Calculated properties

formula  space group  case  functional  result
ThCN  C2/m  +1% biaxial strain in the (100) plane  r2SCAN meta-GGA  cell volume per atom 17 Å^3/atom
CuGaCl4  P2/m, No. 10  -  HSE06 hybrid DFT  calculated Eg 2.3 eV